DFT results

| Compound | Space group | Functional | Average volume per atom [Å³ per atom] |
|---|---|---|---|
| CaAlYZn | P4mm | DFT-PBEsol | 23.2 |